Computed values

## hydroxylated monoclinic ZrO2(-111), with 4.5 bridging OH per nm², surface Zr atom (bonded to 6 O, and to C of the adsorbate; 1.6 Å below the adsorbate-free surface's top heavy atom) beside intact adsorbed hexafluorobutadiene, coverage 0.75 per nm²
r²SCAN on r²SCAN+rVV10 geometries results
Bader charge of Zr (ground state): 2.58 e
Bader charge of Zr (with the core hole, counting its charge): 2.61 e